First-principles data

Formula	System	Method	Shortest Si–Pt bond length between adsorbate and surface [Å]	Longest Si–H bond in the adsorbed species [Å]	Length of the longest Si-Si bond within the adsorbed species [Å]
SiH3SiHSiH3 adsorbed on a PtSi(011) slab (axes b < a < c), Si-terminated and precovered with 6.3 Cl per nm²	1.58 nm² of surface per periodic cell	rev-vdW-DF2	2.47	1.50	2.38